Simulation summary

Cd<sub>2</sub>(SO<sub>4</sub>)(OH)<sub>2</sub> (C2/c, #15) by HSE06 hybrid DFT -> heat of formation -1.32 eV per atom
TiSi<sub>2</sub>O<sub>6</sub> (C2/c, #15) by r2SCAN meta-GGA -> lattice thermal conductivity along the most conductive direction at 300 K (BTE, r2SCAN) 13.87 W m-1 K-1
Th<sub>2</sub>Cu<sub>5</sub>Al<sub>5</sub> (Pmmm, #47) by r2SCAN meta-GGA -> mean atomic volume 16.7 Å^3/atom
LaSb<sub>3</sub>O<sub>9</sub> (Cmcm, #63) by HSE06 hybrid DFT -> calculated minimum direct energy gap 3.51 eV, calculated fundamental gap including spin–orbit effects 3.52 eV
Te<sub>2</sub>SeO<sub>7</sub> (Pmn2<sub>1</sub>, #31) by HSE06 hybrid DFT -> calculated energy band gap 4.53 eV
CaCu5-type YCu<sub>5</sub>, (30-31) slab by r2SCAN meta-GGA -> electron work function 3.85 eV
zinc carbodiimide (ZnCN<sub>2</sub>) (I-4m2, #119) by r²SCAN+rVV10 -> density 3.42 g/cm³, energy relative to competing phases 5 meV/atom, atomization energy per atom 4.91 eV per atom
Ca3BiN (P63/mmc) by r²SCAN+rVV10 -> modulus of rigidity 43 GPa, Young's modulus of elasticity 102 GPa